An H atom (neighbours Ga at 1.86 Å (which has 4 O), In at 1.89 Å (6 O); nearest O at 2.55 and 2.62 Å) at an O vacancy holding one H (charge -1; as H on metal; the missing O was bonded to 2 In and 1 Ga; nearest metals Ga at 1.9 Å, In at 2.1 Å, In at 2.3 Å, In at 3.2 Å and Ga at 3.3 Å) in a-In-Ga-O (cation ratio In:Ga = 2:1) was studied in r2SCAN (remark: such values missed their lab check, which had only other elements; a learned potential made the glass; metals trap two of the electrons, and in HSE06 such forms are almost never as stable as charge +1), where its ²H quadrupole coupling constant C_Q equals 0.058 MHz and its electric-field-gradient (EFG) asymmetry η equals 0.21.
Within PBEsol on HSE06 geometries, a sulfur dopant on an oxygen site neighboring a niobium dopant on a hafnium site in monoclinic hafnium(IV) oxide (P2$_{1}$/c, #14) (spin-1 defect with charge -1, at the oxygen site surrounded by 3 hafnium atoms at an average of 2.08 Å, symmetry close to C1) is found to have a total spin-up minus spin-down population of the Hf atoms of 0.22 electrons, a total spin-up minus spin-down population of the Nb atoms of 1.26 electrons, a total spin-up minus spin-down population of the O atoms of 0.46 electrons and a total spin-up minus spin-down population of the S atoms of 0.06 electrons.
Mo at the Σ3 (112)[1-10] symmetric tilt grain boundary in fcc Cu (1.6 solute atoms per nm²) was studied in RPBE (remark: the same calculation in r2SCAN missed its lab check), where its segregation energy at the most stable site, relative to the most stable site in bulk Cu (negative = bound) equals -0.15 eV.
A gold dopant on an indium site in zinc blende indium monophosphide (F$\bar{4}$3m, #216) (energetically preferred configuration in each charge state) was studied in HSE06, where its (-1/-2) charge transition level above the VBM at -1.5% hydrostatic volume change equals 0.848 eV, its (-1/-2) charge transition level above the VBM at +1.5% hydrostatic volume change equals 0.823 eV, its thermodynamic transition level -1/-2 above the valence band edge for -2% biaxial strain on (001), in the most stable defect orientation equals 0.849 eV, its thermodynamic transition level -1/-2 above the valence band edge for +2% biaxial strain on (001), in the most stable defect orientation equals 0.820 eV, its CTL (-1/-2) from the valence band edge at -1% strain, [110] uniaxial loading, most favourable orientation equals 0.828 eV and its CTL (-1/-2) from the valence band edge at +1% strain, [110] uniaxial loading, most favourable orientation equals 0.832 eV.
The reaction Hf(THF)* + THF(g) → Hf(THF)2* at a top Hf atom (originally bonded to 6 F; already out on the surface, 6.3 Å from its lattice site) on fluorinated monoclinic HfO2(-111), with 18.3 F per nm² (in a rebuilt form of the surface, 1.31 nm² cell) was studied in r2SCAN+rVV10 (remark: not checked against measurements; a state may be metastable; the surface has many rebuilt forms, and lower ones may exist; the surface is metastable, as it has a lower form), where its energy of reaction for ligand uptake equals -1.73 eV.
the reaction Zr(C2H5)Br3* → Zr(C2H4)Br3* + H* on Al-terminated D023-ZrAl3(110) was studied in RPBE//rev-vdW-DF2 (remark: the barrier may be too low, as DFT didn't follow the whole path), where its barrier height from the adsorbed reactant to the transition state equals 0.64 eV.
Within harmonic transition-state theory on RPBE//rev-vdW-DF2, the reaction Al(CH3CH(CH2)CH3)2(Cp)* → Al(CH3CH(CH2)CH3)2* + (Cp)* on Al/Cu-terminated η2-CuAl(001) (axes b < c < a) (remark: an adsorbate's ring lies on the surface, and has nearly left its metal; the reactant is unbound in this method, so this means little) is found to have a log10 of the forward rate constant in s⁻¹ at 200 °C of 13.0, a log10 of the forward rate constant in s⁻¹ at 300 °C of 13.1 and a log10 of the forward rate constant in s⁻¹ at 400 °C of 13.1.
Within PW6B95-D3(BJ)//ωB97X-D3(BJ), the ligand-exchange pathway from HfF$_{4}$ + SnCl$_{4}$ to HfClF$_{3}$ + SnCl$_{3}$F in the gas phase (remark: not checked against measurements) is found to have an enthalpy of reaction at 298 K of 52.8 kJ mol⁻¹.
Within DD-r2SCAN, a phosphorus dopant on a silicon site neighboring a gallium dopant on a silicon site in quartz (silicon(IV) oxide) (P3$_{2}$21, #154) (energetically preferred configuration in each charge state) (remark: the supercell may bias an open shell's anisotropy; not checked against measurements) is found to have a biaxial strain coefficient of the formation energy ((001) plane, tensile strain positive) in charge state +1, Fermi energy at the valence-band maximum of 6 meV/%, a strain derivative of the defect formation energy for uniaxial stress along [100] (tensile strain positive), charge state +1, E$_{F}$ at the VBM, minimum over defect orientations of -24 meV/% and a max ∂E$_{form}$/∂ε for [100] uniaxial stress, tension positive, maximum taken over orientations, charge state q = +1, ε$_{F}$ = VBM of 31 meV/%.
Within r2SCAN, an O atom (bonded to 1 In and 2 Zn; 3.35 Å from the defect) at an O vacancy (charge 0; the missing O was bonded to 3 In; nearest metals In at 1.9 Å, In at 2.0 Å, In at 2.6 Å, Ga at 2.7 Å and Ga at 3.2 Å) in amorphous 2:1:3 indium-gallium-zinc oxide (remark: not checked against measurements; a learned potential made the glass; with the core hole its sign may differ) is found to have an O 1s BE shift (initial state only) vs. mean O BE of the defect-free film of -0.36 eV and a defect-induced initial-state shift in the O 1s binding energy of the same atom of -0.03 eV.
Within HSE06 on r2SCAN geometries, a Ga atom (bonded to 4 O; to 5 O without the defect; 2.26 Å from the defect) at an O vacancy (charge +2; the missing O was bonded to 1 In, 1 Ga and 2 Zn; nearest metals Zn at 1.5 Å, Ga at 2.3 Å, In at 2.4 Å, Ga at 3.2 Å and Zn at 3.3 Å) in amorphous InGaZnO4 of low density (5.53 g/cm³) (remark: such values missed their lab check; a learned potential made the glass; the sign means little, as η is near 1) is found to have a ⁷¹Ga quadrupole coupling constant (C_Q) of -14.6 MHz.
An O vacancy (charge +2; 2.5 Å into the amorphous SiO2 from the interface at the C face (000-1) of 4H-SiC; nearest its centre are Si at 2.1 Å, O at 2.2 Å and O at 2.6 Å) in a stack of SiO2 on the polar faces of 4H-SiC was studied in PBEsol on HSE06 geometries (remark: atoms' shifts narrowly missed their lab check; one small model of the interface; atoms move off their sites), where its initial-state shift in the 2p binding energy of one silicon atom caused by the defect centered 2.1 Å away equals 1.86 eV, its initial-state shift in the 1s binding energy of one oxygen atom caused by the defect centered 2.2 Å away equals 2.17 eV, its initial-state shift in the 1s binding energy of one oxygen atom caused by the defect centered 2.6 Å away equals 1.20 eV, its initial-state shift in the 1s binding energy of one oxygen atom caused by the defect centered 2.8 Å away equals 1.90 eV, its initial-state shift in the 1s binding energy of one oxygen atom caused by the defect centered 2.9 Å away equals 1.59 eV and its initial-state shift in the 2p binding energy of one silicon atom caused by the defect centered 3.0 Å away equals 1.93 eV.
Within HSE06 on r2SCAN geometries, a Zn atom (bonded to 4 O at 1.87 to 2.01 Å) in amorphous 1:3:2 indium-gallium-zinc oxide (quenched sample no. 8, free of defects) (remark: such values missed their lab check; a learned potential made the glass) is found to have a ⁶⁷Zn C_Q of -26.3 MHz.
Within LDA, vacancy-compensated Ba-doped Pca2₁ ZrO$_{2}$, Ba on 6.25% of cation sites and vacancies on 3.12% of O sites (epitaxially strained to the (001) plane of the polar phase at -2% biaxial strain, in its own lowest-energy orientation, single Zr$_{30}$Ba$_{2}$O$_{62}$ SQS) (remark: not checked against measurements) is found to have an energy relative to the polar orthorhombic Pca2_1 film of -22.6 meV per formula unit.
The band of the bend of CH bonded to two C and Rh (the 2nd highest in wavenumber of 6 such; one mode per cell) at the reacting site after the step RuCp2 → Ru(C5H5)* + C5H5* on bare Rh(111) (1.0 nm² cell) was studied in PBEsol (remark: not checked against measurements; the product may have lower forms), where its surface-normal component of the infrared intensity per cell equals 0.0 km/mol.
An O atom (bonded to 2 In and 1 Ga; 3.29 Å from the defect) at an O vacancy holding one H (charge -1; as H on metal; the missing O was bonded to 1 In and 3 Zn; nearest metals Zn at 1.7 Å, Zn at 1.9 Å, Zn at 2.0 Å, In at 2.4 Å and Zn at 3.6 Å) in amorphous 1:1:4 indium-gallium-zinc oxide was studied in r2SCAN (remark: not checked against measurements; a learned potential made the glass; it may ionize in a larger cell; metals trap two of the electrons, and in HSE06 such forms are almost never as stable as charge +1; includes a lasting rearrangement of the glass; without the cell's charged background, about 0.2 eV higher per unit of positive charge; with the core hole its sign may differ), where its O 1s BE shift (initial state only) vs. mean O BE of the defect-free film equals -0.18 eV and its defect-induced initial-state shift in the O 1s binding energy of the same atom equals 0.23 eV.
A silicon antisite on the carbon site neighboring a carbon antisite on the silicon site in 4H-carborundum (energetically preferred configuration in each charge state) was studied in DD-r2SCAN (remark: not checked against measurements), where its minimum principal component of the elastic dipole tensor for q = 0 (positive = expansive) equals 6.5 eV, its P$_{2}$ (q = 0), elastic dipole tensor eigenvalue with P$_{1}$ ≤ P$_{2}$ ≤ P$_{3}$ (positive for expansion) equals 7.0 eV and its P$_{1}$ in the 0 charge state (elastic dipole principal values ordered P$_{1}$ ≥ P$_{2}$ ≥ P$_{3}$, positive for dilatation of the crystal) equals 7.6 eV.
Within optB86b-vdW, a bilayer of GaSe-type Ga2SSe (S-Ga-Ga-Se from the bottom) on PtSe2 in AbC BaaB stacking (stacking listed bottom to top, anions in uppercase, layers strained to a common in-plane lattice constant) (remark: not checked against measurements; sensitive to the choice of valence shells) is found to have an energy relative to AbC AccA stacking of -3.73 meV per unit cell and an interlayer spacing d (between the facing atomic planes) of 3.038 angstrom.
Within DD-RSH-CAM, an iridium dopant on a cadmium site in cubic Mg$_{3}$CdTe$_{4}$ (P$\bar{4}$3m, #215) (ordered alloy) is found to have a spectral width of the emission at T = 300 K (h⁺ capture, initial q = -1) of 0.33 eV.
Within r2SCAN, a Zn atom (bonded to 4 O; 3.31 Å from the defect) at an O vacancy holding two H (charge +2; as one H on metal and a hydroxyl; the missing O was bonded to 4 Zn; nearest metals Zn at 1.9 Å, Zn at 1.9 Å, Zn at 2.0 Å, Zn at 2.0 Å and Ga at 3.6 Å) in amorphous In-Ga-Zn oxide (In:Ga:Zn = 5:1:6) (remark: such values missed their lab check; a learned potential made the glass) is found to have a ⁶⁷Zn C_Q of 22.5 MHz and an electric-field-gradient (EFG) asymmetry η of 0.35.
Within r2SCAN, Cl bound to the Al vacancy in tetragonal niobium trialuminide (I4/mmm, #139) (most favorable of the nonequivalent Al sites, Cl surrounded by 4 Nb and 8 Al atoms) (remark: not checked against measurements) is found to have an interstitial Cl–vacancy binding energy without zero-point correction (positive = attractive) of 4.57 eV and an interstitial Cl–vacancy binding energy including zero-point energy (positive = attractive) of 4.59 eV.
Within transition-state theory with Eckart tunneling on ωB97M-V//ωB97X-D3(BJ), the bimolecular gas-phase abstraction step SiCl$_{3}$ + MoOCl$_{3}$ → SiCl$_{4}$ + MoOCl$_{2}$ (remark: not checked against measurements; overstated, as the saddle lies below the reactants) is found to have a log10 of the high-pressure-limit rate constant (cm³ molecule⁻¹ s⁻¹) at 100 °C of -9.9, a log10 of the high-pressure-limit rate constant (cm³ molecule⁻¹ s⁻¹) at 200 °C of -11.0, a log10 of the high-pressure-limit rate constant (cm³ molecule⁻¹ s⁻¹) at 300 °C of -11.9 and a log10 of the high-pressure-limit rate constant (cm³ molecule⁻¹ s⁻¹) at 400 °C of -12.5.
Within PBEsol ΔSCF on r2SCAN+rVV10 geometries, a C atom (bonded to 2 F and C, and to Si of the surface) of intact adsorbed hexafluorobutadiene on pristine Si$_{0.5}$Ge$_{0.5}$(100) with buckled dimers in a p(2×2) arrangement (at a coverage of 0.82/nm²) (remark: not checked against measurements; one random arrangement of the alloy) is found to have a C 1s binding energy shift relative to C bonded to 2 F and C in gas-phase C$_{4}$F$_{6}$ of -2.55 eV.
InAlP2 (P-4m2) with Be on 3.12% of the In sites (3.4×10²⁰ cm⁻³) (ordered alloy, periodic array of neutral dopants, at the undoped r2SCAN lattice, no spin-orbit coupling) was studied in r2SCAN (remark: the same calculation in HSE06 missed its lab check), where its calculated dopant-induced band-gap change ΔE$_{g}$ between host-derived band edges equals 0.004 eV.